Simulation summary

conversion of CuO(Me-amd) adsorbed on Cu(111) into surface-bound Cu(Me-amd) and one oxygen adatom, Me-amd: N,N'-dimethylacetamidinate
functional: rev-vdW-DF2
transition-state Cu–O bond length for the bond being broken: 2.57 Å
modulus of the imaginary harmonic frequency of the transition structure on a rigid slab: 70 cm^-1
q_ads(TS), net Bader charge: -1.03 e
ZPE(TS) − ZPE(reactant state): -0.02 eV

bixbyite indium sesquioxide [Ia-3], O interstitial (O(i)), charge 0, atom: In with 7 O at 2.16 to 2.24 Å, 2.2 Å from the defect
functional: r2SCAN ΔSCF
remark: such values missed their lab check, which had only other elements
In 3d XPS chemical shift vs. the equivalent site in the defect-free crystal: -0.03 eV
In 3d binding energy minus its site-averaged value in the defect-free lattice: -0.02 eV
In 3d initial-state CLS vs. the equivalent site in defect-free bulk: -0.08 eV
final-state term of the In 3d CLS (referenced to the equivalent site in the defect-free bulk): 0.05 eV

a single Mo adatom on Mo(110) with Zn in a quarter of its top layer
functional: r2SCAN+rVV10
remark: not checked against measurements; the added element's arrangement is assumed
adatom migration barrier for hopping in the most favorable direction: 1.320 eV
adatom–surface atom exchange barrier, Eex: 1.202 eV

the reaction AlH(CH3)* → Al(CH3)* + H* on Al/Ir-terminated IrAl(110)
functional: r2SCAN+rVV10//rev-vdW-DF2
remark: the same calculation in rev-vdW-DF2 missed its lab check; a bond is so stretched that an adsorbate may be little more than its pieces
activation energy (Ea) relative to the adsorbed reactant state: 0.18 eV

pair of neutral F and Na atoms in vacuum, lowest-energy electronic solution found
functional: scalar-relativistic r2SCAN
ε_HOMO(R = 0.8 Å): -3.79 eV
ε_HOMO(R = 0.9 Å): -3.43 eV
ε_HOMO(R = 1 Å): -3.06 eV
ε_HOMO(R = 1.1 Å): -2.96 eV
ε_HOMO(R = 1.2 Å): -3.50 eV
ε_HOMO(R = 1.3 Å): -4.27 eV

gaseous Co(OH), name: hydroxocobalt
functional: CCSD(T)//ωB97X-D3(BJ)
remark: not checked against measurements; not a one-electron transition, so may not be a spectrum's first strong band
vertical ionization potential: 8.02 eV

4H-carborundum [P6_3mc], H–vacancy defect pair (H(i)–V(C)), 4H polytype, charge -1, C1 symmetry, local vibrational mode: the 2nd highest of 2, a bend or wag of H across its bonds to Si and Si
functional: PBEsol at r2SCAN's lattice
harmonic mode frequency ω at a supercell size of 96 sites: 1016 cm^-1

bare Pt(111) slab, surface Pt atom (bonded to 9 Pt, and to Ru of the adsorbate; level with the adsorbate-free surface's top heavy atom) beside the adsorbed product of the step Ru(dmbd)(CO)3 → C9H9O3Ru* + H* (Ru(dmbd)(CO)3 dissociates at a C-H bond of one of the diene's methyls; dmbd = 2,3-dimethylbutadiene), θ = 0.94 nm⁻²
functional: r2SCAN on r2SCAN+rVV10 geometries
remark: the program warned about the relaxation's electronic state; the product may have lower forms
Pt Bader charge (ground state): -0.13 e
final-state partial charge on Pt from Bader analysis, including the charge of the core hole: -0.06 e

zincite (zinc(II) oxide), Cd on the Zn site (CdZn), direction-averaged, at a neutral defect density of 1e20 cm^-3
functional: PBEsol (partly with r2SCAN force constants) + T-matrix and Boltzmann transport
remark: the same calculation in r2SCAN missed its lab check
phonon thermal conductivity kph at room temperature for a Casimir length of 20 nm: 9.11 W/(m·K)
phonon thermal conductivity kph at room temperature for a Casimir length of 100 nm: 16.2 W/(m·K)
phonon thermal conductivity kph at room temperature for a Casimir length of 1000 nm: 24.5 W/(m·K)

Si interstitial in a-W2N, initial guess: largest voids, structure relaxed, mean across sites
functional: r2SCAN meta-GGA
remark: this method missed its lab check; a learned potential made the glass; the glass settled further at some sites; single hops understate the barrier to diffusion
migration barrier of the lowest-energy single hop, relative to its starting site: 1.27 eV
dissolution energy at the saddle point of the lowest-barrier hop, relative to bulk Si: 1.56 eV

Si–O scission (cluster: Si(CH3)3-OSiH3, model for: low-k OSG, etchant: aq. H2PO4⁻), 3 additional explicit water molecules, 1 M etchant, direct pathway without adduct formation
functional: PBE0-D3(BJ)/SMD//B3LYP-D4
remark: this method missed its lab check
G(reactant complex) − G(separated reactants) at 25 °C: 19.3 kJ mol⁻¹
Gibbs energy of the transition state relative to the separated reactants (Si-O forms and Si-O breaks, 25 °C): 119.5 kJ/mol
G(product complex) − G(separated reactants) at 25 °C: 10.3 kJ mol⁻¹

BF3 adsorbed on Si(100)-(2×1), with one OH and one H on each dimer, and every OH on the same side of the row, coverage 0.85 per nm², intact
functional: r2SCAN+rVV10
remark: some Bader basins are ill defined
adsorbate net charge from Bader analysis: -0.08 e

N on O's site in amorphous In-Ga-Zn oxide (In:Ga:Zn = 3:1:2), at an O site originally bonded to Ga at 1.80 Å, In at 2.07 Å, In at 2.24 Å, Fermi level at the conduction band minimum, against ½N2 and ½O2
functional: DD-PBE0
remark: a learned potential made the glass; not checked against measurements, and a related check on crystals missed; one site in one model
formation energy at charge +1: 5.09 eV
formation energy at charge -1: 3.80 eV

a-InGaZnO4 at a low density of 4.75 g/cm³, O atom (bonded to 2 In and 1 Ga; 2.73 Å from the defect) at an O vacancy holding two H (charge 0; as two H on metals; the missing O was bonded to 1 In, 1 Ga and 1 Zn; nearest metals Ga at 2.0 Å, Zn at 2.2 Å, In at 2.2 Å, Ga at 3.0 Å and Zn at 3.7 Å)
functional: LAK on r2SCAN geometries
remark: such values missed their lab check; a learned potential made the glass; the sign means little, as η is near 1
¹⁷O NMR quadrupolar coupling parameter C_Q: -4.99 MHz

hcp titanium, vacancy–Au defect pair (VTi–AuTi), most stable configuration on the diffusion path
functional: DFT (PBEsol)
site-projected magnetic moment at the solute, μ_solute: 0.0 μ_B
defect-induced magnetic moment change ΔM: 0.0 μ_B

surface reaction cyclo[CH(SiCl2)CHCHCHCH]* → (C5H5)* + SiCl2* over the Co/Si-terminated (100) plane of CoSi
functional: rev-vdW-DF2
remark: this method missed its lab check
activation energy (Ea) relative to the adsorbed reactant state: 0.64 eV

wurtzite gallium(III) nitride [P6_3mc], Mo at an interstitial site (Mo(i)), ground-state structure at each charge state q
functional: HSE06 hybrid DFT
remark: not checked against measurements
V_rel (q = +3, EF = VBM): 18.9 Å³
Ω_rel for q = +3 with EF at the conduction-band minimum: 37.2 Å³
dΔE_f/dε for (001) in-plane biaxial strain (positive in tension), q = +3, εF = 0 at the VBM: -470 meV/%
strain derivative of the defect formation energy for uniaxial stress along [100] (tensile strain positive), charge state +3, EF at the VBM, minimum over defect orientations: -169 meV/%
maximum strain derivative of the defect formation energy over orientations, uniaxial tension along [100], charge state +3, Fermi level at the VBM: -155 meV/%

additional H atom in a-Pd78Cu6Si16, one cell, most stable site, distances to neighboring Pd atoms 1.80, 1.84, 1.92 and 1.99 Å, without ZPE correction
functional: PBEsol on rescaled r2SCAN geometries
remark: the same calculation in r2SCAN missed its lab check on diffusion barriers; a learned potential made the glass
solution energy per atom at the most stable site relative to H2 gas: -0.46 eV

amorphous In-Ga-Zn oxide (In:Ga:Zn = 10:1:1), Zn atom (bonded to 4 O; 2.52 Å from the defect) at interstitial H (charge -1; as a hydroxyl; nearest metals Zn at 2.5 Å, In at 2.6 Å, In at 2.7 Å, In at 3.4 Å and In at 3.6 Å)
functional: LAK on r2SCAN geometries
remark: such values missed their lab check; a learned potential made the glass; it may ionize in a larger cell; metals trap two of the electrons, and in HSE06 such forms are almost never as stable as charge +1; includes a lasting rearrangement of the glass; the sign means little, as η is near 1
⁶⁷Zn quadrupolar coupling constant C_Q: -18.5 MHz

F segregated to the Ir(111)/Ru(0001) coherent interface, 1 solute per 0.77 nm², 1:1 surface unit cell match, twist angle 0°, Ru strain 0.5% and 0.5%
functional: RPBE
remark: the same calculation in r2SCAN missed its lab check; an idealized interface, with no sites tried inside the Ru; the conductor would break within itself first
solute-induced change in the work of separation per solute atom in the Rice-Wang model, solute on the Ru side after fracture (negative = embrittling): -4.57 eV

TiBr2* → TiBr* + Br* on the Si-terminated C54-TiSi2(111) surface
functional: rev-vdW-DF2
transition-state Ti–Br bond length for the bond being broken: 3.43 Å
modulus of the imaginary harmonic frequency of the transition structure on a rigid slab: 69 cm^-1
q_ads(TS), net Bader charge: 0.20 e
ZPE(TS) − ZPE(reactant state): 0.00 eV

initially bare amorphous HfO2, after replacing 5.0 O per nm² by 2 Br each, removal of one surface atom as HfBr4(g), 1.20 nm² cell
functional: r2SCAN+rVV10
remark: not checked against measurements; a rebuilt layer, which a real surface needn't reach; an upper bound; one patch of a glass that a learned potential made
E_removal (easiest site found, any ligands from the surface): 0.92 eV

ZB indium(III) phosphide, Zr on the In site (ZrIn)
functional: HSE06 hybrid DFT
dNN(Zr–P) at q = +1: 2.52 Å
Zr off-site displacement, q = +1: 0.09 Å

α-Al2O3 [R-3c], Ru on Al's site, charge -1, no free-carrier scattering, 1e20 defects/cm³
functional: PBEsol (partly with r2SCAN force constants) + T-matrix and Boltzmann transport
remark: the same calculation in r2SCAN missed its lab check on dopants that give free carriers
average phonon-defect scattering rate at 2 THz due to the mass difference only: 0.80 ns⁻¹
average phonon-defect scattering rate at 3 THz due to the mass difference only: 6.5 ns⁻¹
average phonon-defect scattering rate at 4 THz due to the mass difference only: 50 ns⁻¹
average phonon-defect scattering rate at 6 THz due to the mass difference only: 160 ns⁻¹
average phonon-defect scattering rate at 8 THz due to the mass difference only: 74 ns⁻¹
average phonon-defect scattering rate at 12 THz due to the mass difference only: 38 ns⁻¹

the reaction cyclo[C(CHC)CHCHCHCH]* → cyclo[C(CHC)CCHCHCH]* + H* on Ir(111)
functional: rev-vdW-DF2
transition-state C–H bond length for the bond being broken: 1.56 Å
modulus of the imaginary harmonic frequency of the transition structure on a rigid slab: 866 cm^-1
q_ads(TS), net Bader charge: -0.60 e
ZPE(TS) − ZPE(reactant state): -0.17 eV

quartz (silicon dioxide) [P3_221], Nb on the Si site (NbSi), total magnetic moment 1 μB for q = 0 and 2 μB for q = -1
functional: HISS
remark: such values missed their lab check
ΔE_rel at q = 0, initial geometry q = -1: 1.38 eV
Huang–Rhys factor for lattice relaxation after the charge-state change -1 → 0, evaluated in charge state 0: 34
effective vibrational energy ħΩ of the charge 0 state along the 0/-1 configuration coordinate: 33 meV
ΔE_rel at q = -1, initial geometry q = 0: 1.33 eV
Huang–Rhys factor for lattice relaxation after the charge-state change 0 → -1, evaluated in charge state -1: 32
effective vibrational energy ħΩ of the charge -1 state along the 0/-1 configuration coordinate: 34 meV

tetragonal-phase ZrO2 (P42/nmc) with substitutional nitrogen on 6.25% of the anion sublattice and 3.12% of oxygen sites left empty as compensating vacancies, Zr32O58N4 periodic cell, no epitaxial constraint, relaxed lattice
functional: r2SCAN+rVV10
remark: not checked against measurements
Hill bulk modulus, BH: 197 GPa
shear modulus (Voigt–Reuss–Hill average): 73 GPa

unimolecular decomposition of CH2FCF3(g) to CH2FCF2(g) and F(g), parent molecule: 1,1,1,2-tetrafluoroethane
functional: B2GP-PLYP-D3(BJ)//ωB97X-D3(BJ)
remark: not checked against measurements
bond dissociation energy at 0 K: 5.26 eV

B2 ScAg [Pm-3m], after r2SCAN structural relaxation
functional: PBEsol + Boltzmann transport with a constant mean free path
remark: the same calculation in r2SCAN missed its lab check
low-field Hall coefficient R0 at T = 295 K: 0.374 ×10⁻¹⁰ m³/C

tetragonal (P42/nmc) Hf0.5Zr0.5O2 with Cr on 12.5% of the cation sites and compensating vacancies on 3.12% of the O sites, stress-free, one quasi-random Hf14Zr14Cr4O62 cell
functional: DFT-LDA
remark: not checked against measurements; the tetragonal cell is distorted, and is tetragonal only on average
shortest edge length of the pseudo-cubic unit cell: 4.984 Å
middle pseudocubic lattice parameter: 5.018 Å
pseudocubic long-axis length: 5.066 Å

aqueous cleavage of the Si-Si bond of SiH(OH)-SiH2 in the ring SiH(OH)(SiH2)3 (a cluster model of amorphous silicon) by HF2⁻, 3 extra explicit H2O, [etchant] = 1 M, associative pathway
functional: ωB97M-V/SMD//B3LYP-D4
remark: this method missed its lab check; the change with temperature is unreliable
Gibbs free energy barrier at 80 °C (largest rise from the reactants or any preceding minimum): 54.3 kJ mol⁻¹
lg(k/s⁻¹) per bond from Eyring theory at 80 °C and c(etchant) = 1 mol/L: 4.8

HfCpN adsorbed on Hf/N-terminated HfN(100)
functional: rev-vdW-DF2
remark: the program warned about an electronic state
q_ads (Bader): -0.67 e
adsorption-induced work function shift Δφ for a surface area of 1.03 nm² per adsorbate: 0.70 eV
largest harmonic frequency of the adsorbed species: 3148 cm^-1